Simulation summary

[r²SCAN+U] LaMoO3 (Pnma, no. 62): cell volume per atom = 13.5 A^3/atom